DFT results

## hydrogen interstitial (H_i) in a-InGaZnO₄ quenched at a rate of 270 K/ps, number of atoms: 168, sample index: 8, Fermi level: CBM, reference: ½H₂
HSE06 hybrid DFT results
remark: a learned potential made the glass; not checked against measurements; includes a lasting rearrangement of the glass
minimum E_form over sites (q = -1, hydroxyl next to 2 trapped electrons): -0.34 eV